Computed values

## Ba2SnSi2O8 [P4bm]
DFT-r2SCAN results
density: 4.91 g/cm³
energy above competing phases: 52 meV/atom
cohesive energy: 5.90 eV/atom

## S28Ti9Zr5 [C2/m, No. 12]
r2SCAN+rVV10 results
density: 3.41 g/cm³
energy above competing phases: 16 meV/atom
cohesive energy: 5.42 eV/atom

## Y3Mg3N5 [R3m]
DFT-r2SCAN results
density: 4.51 g/cm³
energy above competing phases: 48 meV/atom
cohesive energy: 5.21 eV/atom

## CaH6Na2Os [R-3, No. 148]
DFT-r2SCAN results
density: 4.33 g/cm³
energy above competing phases: 128 meV/atom
cohesive energy: 3.01 eV/atom

## AcBiO8Sb2 [C2, No. 5]
DFT-r2SCAN results
density: 7.85 g/cm³
cohesive energy: 4.80 eV/atom

## AgGaGeSe4 [I-4, No. 82]
DFT-r2SCAN results
density: 5.15 g/cm³
energy above competing phases: -3 meV/atom
cohesive energy: 3.26 eV/atom
experiment: AgGaGeSe4 (tetragonal, I-42d): density = 5.389 g/cm³ (calculated from X-ray cell)

## Li2IrPd [R-3m]
DFT-r2SCAN results
density: 9.70 g/cm³
energy above competing phases: 26 meV/atom
cohesive energy: 3.92 eV/atom
states at Fermi level: 0.51 per eV per atom

## BiTeTh [P4/nmm, No. 129]
DFT-r2SCAN results
density: 9.97 g/cm³
energy above competing phases: -28 meV/atom
cohesive energy: 4.57 eV/atom
states at Fermi level: 0.42 per eV per atom

## ZrCo2Si2 [I4/mmm]
DFT-r2SCAN results
density: 6.63 g/cm³
energy above competing phases: -60 meV/atom
cohesive energy: 5.64 eV/atom
states at Fermi level: 0.41 per eV per atom

## BeC2N2 [P-43m, No. 215]
DFT-r2SCAN results
density: 1.34 g/cm³
energy above competing phases: 342 meV/atom
cohesive energy: 5.86 eV/atom

## NaBF4 (sodium fluoroborate) [I-42m, No. 121]
DFT-r2SCAN results
density: 2.64 g/cm³
energy above competing phases: 7 meV/atom
cohesive energy: 4.97 eV/atom
experiment: NaBF4 (orthorhombic, Cmcm): density = 2.47 g/cm³

## Na2W2O7 (sodium ditungstate) [P-1, No. 2]
r2SCAN+rVV10 results
density: 5.89 g/cm³
energy above competing phases: -4 meV/atom
cohesive energy: 5.90 eV/atom

## AuGeSb2Se5 [P2/m, No. 10]
r2SCAN+rVV10 results
density: 6.46 g/cm³
energy above competing phases: 82 meV/atom
cohesive energy: 3.18 eV/atom

## Br4CuIn [P-42c, No. 112]
r2SCAN+rVV10 results
density: 4.66 g/cm³
energy above competing phases: 44 meV/atom
cohesive energy: 2.86 eV/atom

## BaSeTl2 [P4/mmm, No. 123]
r2SCAN+rVV10 results
density: 7.78 g/cm³
energy above competing phases: 100 meV/atom
cohesive energy: 3.51 eV/atom
states at Fermi level: 0.26 per eV per atom

## O13Th5Y2 [R3m, No. 160]
DFT-r2SCAN results
density: 8.60 g/cm³
energy above competing phases: 63 meV/atom
cohesive energy: 7.79 eV/atom